Simulation summary

[MACE-MPA-0 (machine-learned potential)] Cd3MnSe4 (Pmm2): Voigt–Reuss–Hill shear modulus = 12.97 GPa, Young's modulus E in the Hill approximation = 35.24 GPa, maximum zone-centre vibrational frequency of the computational cell = 199.4 cm-1, Poisson's ratio from the Hill-averaged bulk and shear moduli = 0.359, longitudinal sound velocity v_l (polycrystalline) = 3.420 km/s, transverse sound velocity v_t of the polycrystalline aggregate = 1.606 km/s
[PBEsol] TaMo3C4 (Pm-3m): Voigt–Reuss–Hill shear modulus = 191.6 GPa, Young's modulus E in the Hill approximation = 487.1 GPa, C12 = 162.2 GPa, C44 = 144.8 GPa
[SevenNet-0 (machine-learned potential)] Pb2ZrHfO6 (P4/mmm): Voigt–Reuss–Hill shear modulus = 74.11 GPa, Young's modulus E in the Hill approximation = 192.9 GPa, C11 = 255.6 GPa, C12 = 137.2 GPa, C13 = 92.85 GPa, C33 = 300.0 GPa
[SevenNet-l3i5+D3(BJ) (machine-learned potential)] MoSeTe (P-6m2): Voigt–Reuss–Hill shear modulus = 16.31 GPa, Young's modulus E in the Hill approximation = 43.76 GPa, C11 = 118.5 GPa, C12 = 65.30 GPa, C13 = 14.88 GPa, C33 = 50.28 GPa
[SevenNet-0 (machine-learned potential)] AuGaSSe (I212121) (remark: doubtful: it relaxed to a cell whose proportions differ from the given one's by over 8%): Voigt–Reuss–Hill shear modulus = 14.21 GPa, Young's modulus E in the Hill approximation = 39.10 GPa, Poisson's ratio from the Hill-averaged bulk and shear moduli = 0.376, longitudinal sound velocity v_l (polycrystalline) = 3.256 km/s, transverse sound velocity v_t of the polycrystalline aggregate = 1.450 km/s, Debye temperature from elastic constants = 170.8 K
[MACE-MPA-0 (machine-learned potential)] Ti2Fe4InAs (R-3m): Voigt–Reuss–Hill shear modulus = 72.25 GPa, Young's modulus E in the Hill approximation = 187.6 GPa, C11 = 259.7 GPa, C12 = 116.0 GPa, C13 = 93.27 GPa, C33 = 268.5 GPa
[SevenNet-l3i5 (machine-learned potential)] VCoNiSi6 (I4mm): Voigt–Reuss–Hill shear modulus = 36.97 GPa, Young's modulus E in the Hill approximation = 103.3 GPa, C11 = 188.7 GPa, C12 = 160.4 GPa, C13 = 154.6 GPa, C33 = 189.1 GPa
[PET-OMat-S (machine-learned potential)] PdCoSi2 (P21/m): Voigt–Reuss–Hill shear modulus = 67.79 GPa, Young's modulus E in the Hill approximation = 179.2 GPa
[PET-OMat-S (machine-learned potential)] Ag2Pb3 (P-3m1): Voigt–Reuss–Hill shear modulus = 7.77 GPa, Young's modulus E in the Hill approximation = 22.02 GPa, C11 = 54.42 GPa, C12 = 41.07 GPa, C13 = 37.13 GPa, C33 = 61.09 GPa
[r2SCAN] Cu2ScAlO4 (P-3m1): Voigt–Reuss–Hill shear modulus = 60.41 GPa, Young's modulus E in the Hill approximation = 161.4 GPa, C11 = 239.9 GPa, C12 = 83.54 GPa, C13 = 105.2 GPa
[SevenNet-l3i5 (machine-learned potential)] PbMgSb4O12 (P-31m): Voigt–Reuss–Hill shear modulus = 48.10 GPa, Young's modulus E in the Hill approximation = 124.3 GPa, C11 = 225.1 GPa, C12 = 109.2 GPa, C13 = 51.92 GPa, C33 = 107.7 GPa
[SevenNet-0 (machine-learned potential)] Lu3ZrS4 (Pm-3m): Voigt–Reuss–Hill shear modulus = 19.42 GPa, Young's modulus E in the Hill approximation = 55.31 GPa, C11 = 220.2 GPa, C12 = 72.34 GPa, C44 = 4.20 GPa, Poisson's ratio from the Hill-averaged bulk and shear moduli = 0.424
[GFN1-xTB (tight binding)] SnSi7 (P-43m): Voigt–Reuss–Hill shear modulus = 39.38 GPa, Young's modulus E in the Hill approximation = 102.4 GPa, C11 = 124.4 GPa, C12 = 65.60 GPa, C44 = 47.90 GPa, Poisson's ratio from the Hill-averaged bulk and shear moduli = 0.300
[PET-OMAD-S (machine-learned potential)] Nb2Ge3C5 (R3m): Voigt–Reuss–Hill shear modulus = 78.87 GPa, Young's modulus E in the Hill approximation = 206.0 GPa, C11 = 309.4 GPa, C12 = 101.3 GPa, C13 = 111.0 GPa, C33 = 327.3 GPa
[PET-OMat-S (machine-learned potential)] InGaN2 (P3m1): Voigt–Reuss–Hill shear modulus = 76.68 GPa, Young's modulus E in the Hill approximation = 193.8 GPa, C11 = 241.0 GPa, C12 = 86.81 GPa, C13 = 72.78 GPa, C33 = 285.3 GPa
[MACE-MPA-0 (machine-learned potential)] SnSi5C6 (P3m1): Voigt–Reuss–Hill shear modulus = 132.7 GPa, Young's modulus E in the Hill approximation = 325.6 GPa, C11 = 390.4 GPa, C12 = 115.1 GPa, C13 = 78.74 GPa, C33 = 461.2 GPa